crystal, system, functional, result
gas-phase reaction MoH2Cp2 + Si(NH2)4 → MoH(NH2)Cp2 + SiH(NH2)3, second reactant: a molecular model of an amino group; surface modeled: silicon nitride, ωB97X-D3(BJ), Mo-H distance (reacting bond in the first reactant) 1.67 Å; Mo-H Mayer bond order (reacting bond in the first reactant) 0.84; Hirshfeld charge on the Mo in the first reactant 0.35 e; Si-N distance (reacting bond in the second reactant) 1.72 Å; Si-N Mayer bond order (reacting bond in the second reactant) 1.18; Hirshfeld charge on the Si in the second reactant 0.46 e
gaseous MoHBr5, -, PBE0-D3(BJ), Mo-H distance (centre to ligand) 1.655 Å; shortest Mo-Br distance (centre to ligand) 2.387 Å; longest Mo-Br distance (centre to ligand) 2.597 Å; intrinsic atomic orbital charge on the central Mo 0.89 e; Bader charge on the central Mo 1.69 e
gaseous MoHCl3(thf)2, thf: tetrahydrofuran, PBE0-D3(BJ), Mo-H distance (centre to ligand) 1.675 Å; shortest Mo-Cl distance (centre to ligand) 2.297 Å; longest Mo-Cl distance (centre to ligand) 2.325 Å; shortest Mo-O distance (centre to ligand) 2.259 Å; longest Mo-O distance (centre to ligand) 2.271 Å; intrinsic atomic orbital charge on the central Mo 1.13 e
gas-phase reaction Mo(MeCp)(CO)2(NO) + SiH(NH2)3 → MoH(CO)2(NO) + Si(NH2)3(cyclo[C(CH3)CHCHCHCH]), second reactant: a molecular model of a hydride on nitride; surface modeled: silicon nitride, ωB97X-D3(BJ), Mo-H distance (new bond in the first product) 1.79 Å; Mo-H Mayer bond order (new bond in the first product) 0.90; Hirshfeld charge on the Mo in the first product 0.47 e; Si-C distance (new bond in the second product) 1.92 Å; Si-C Mayer bond order (new bond in the second product) 0.86; Hirshfeld charge on the Si in the second product 0.45 e
gas-phase ligand exchange MoH2Cp2 + SiH2Cl2 → MoHCp2Cl + SiH3Cl, -, ωB97X-D3(BJ), Mo-H distance (reacting bond in the first reactant) 1.67 Å; Mo-H Mayer bond order (reacting bond in the first reactant) 0.84; Hirshfeld charge on the Mo in the first reactant 0.35 e; Si-Cl distance (reacting bond in the second reactant) 2.04 Å; Si-Cl Mayer bond order (reacting bond in the second reactant) 1.18; Hirshfeld charge on the Si in the second reactant 0.35 e
transition state of the gas-phase reaction MoH2Cp2 + Si(OH)(NH2)3 → MoH(OSi(NH2)3)Cp2 + H2, singlet path; second reactant: a molecular model of a silanol on nitride; surface modeled: silicon nitride, ωB97X-D3(BJ), Mo-H distance (breaking bond) 2.31 Å; Mo-H Mayer bond order (breaking bond) 0.25; H-O distance (breaking bond) 1.69 Å; H-O Mayer bond order (breaking bond) 0.03; Mo-O distance (forming bond) 2.72 Å; Mo-O Mayer bond order (forming bond) 0.20
gas-phase ligand exchange MoH2Cp2 + Zn(C2H5)2 → MoH(C2H5)Cp2 + ZnH(C2H5), -, ωB97X-D3(BJ), Mo-H distance (reacting bond in the first reactant) 1.67 Å; Mo-H Mayer bond order (reacting bond in the first reactant) 0.84; Hirshfeld charge on the Mo in the first reactant 0.35 e; Zn-C distance (reacting bond in the second reactant) 1.96 Å; Zn-C Mayer bond order (reacting bond in the second reactant) 0.97; Hirshfeld charge on the Zn in the second reactant 0.48 e
gaseous MoHF5⁺, "doublet, rearranged, cation of: pentafluorohydridomolybdenum", ωB97X-D3(BJ), Mo-H distance 2.972 Å; shortest Mo-F distance 1.768 Å